DFT results

RPBE//PBE0-D3(BJ) predicts that the gas-phase reaction Al(Me-amd)I2 → Al(CH3NC(CH3)NCH2)I2 + H (Me-amd: N,N'-dimethylacetamidinate) (remark: not checked against measurements) has a reaction enthalpy at 298 K of 336.9 kJ/mol.

HISS gives an O vacancy near the interface of Al2O3 on 4H-SiC(0001) (0.8 Å into the amorphous Al2O3 from interface 1, the Si face, (0001), of 4H-SiC against Al2O3, at a site bonded to 1 Al + 1 Si) (remark: one site in one model; a metastable level in HSE06; includes a wider rearrangement of the stack; the same calculation in HSE06 missed its lab check) a transition level above valence band of 4H-SiC (+1/0) of 1.40 eV.

r2SCAN+rVV10 gives a free-standing (100) film of 8 cation layers cut from rock salt (Fm-3m) MgO (2×2 cell, with 4 HF taken up on each face per 35 Å² cell) (remark: not checked against measurements; it may have no barrier to the lower form; sensitive to the arrangement of H; only metastable) a spacing between cation layers 7 and 8 (counted from the face with the higher vacuum level) of 2.465 Å.

r2SCAN predicts that a regular O atom near the interface of amorphous Al2O3 on ZnO(11-20) (2.1 Å into the amorphous Al2O3 from interface 1, total charge +1, reaction: O-H → H on another O, sought towards the channel's middle) (remark: one path at one site in one model; the bonds that change differ from those named; only H's modes are counted; not checked against measurements) has a zero-point correction to the forward barrier (with hydrogen) of -0.104 eV, a zero-point correction to the forward barrier (with deuterium) of -0.074 eV, a zero-point correction to the reverse barrier (with hydrogen) of -0.141 eV, a zero-point correction to the reverse barrier (with deuterium) of -0.100 eV, a zero-point correction to the reaction energy (with hydrogen) of 0.037 eV and a zero-point correction to the reaction energy (with deuterium) of 0.026 eV.